Computed values

Bi6WO12 (space group R-3, No. 148), vanadium substituting for W by DD-RSH-CAM => transition level ε(-2/-1) measured from the VBM 1.31 eV, transition level ε(-2/-1) measured down from the CBM 2.53 eV